Calculated properties

compound; space group; case; method; remark; electron band mass [m0]
RbK2H2F; No. 139; -; r2SCAN; -; 0.83
HgMg3Te4; No. 8; -; HLE16; -; 0.18
Cs2RbI3Br6; C2/m; -; HSE06; -; 0.79
Cd4HgSe2Te3; No. 160; -; r2SCAN; -; 0.05
Rb2CdNiF6; No. 225; -; mBJ; not the ground state; 0.62
Sr4BiSbO; Cmcm; -; PBEsol; -; 0.19
InAlGa3Sb5; Cm; -; r2SCAN; -; 0.03
In6P4SbAs; No. 21; -; HSE06; -; 0.06
K2SrPbGe2O7; P3; -; PBEsol; doubtful; 3.63
Y2CI2; P-3m1; sheet, 2 layers; rVV10; -; 0.34
NbVO5; No. 11; -; MS1; doubtful; 1.17
Cd3Zn2SeTe4; No. 44; -; WC; -; 0.06
CaMnCl6; No. 5; 2D sheet, 2 layers; r2SCAN+rVV10; -; 5.27
γ-PdCl2; P21/c; sheet, 2 layers; rVV10; -; 0.75
MgAgInSe3; No. 8; -; r2SCAN; -; 0.13
ZrF4; No. 68; 2D sheet, 3 layers; AM05; -; 2.10
Cd2Ge2As3P; No. 5; -; r2SCAN; -; 0.03
SrMg5P4; No. 164; -; r2SCAN+D3(BJ)-ATM; -; 0.46
MgLa2SiO6; I4/m; -; optPBE-vdW; -; 0.68
Fr2NaInF6; No. 225; -; r2SCAN+SOC; -; 0.47
Rb2MgFeH6; P-3m1; -; SG4; -; 1.52
MnPd2O6; No. 162; -; HSE12; -; 0.74
ZrTi2Sn2S10; No. 12; -; HSE06+D3(BJ); -; 0.55
Ge2SnF8; C2/m; sheet, 2 layers; r2SCAN+rVV10; -; 1.00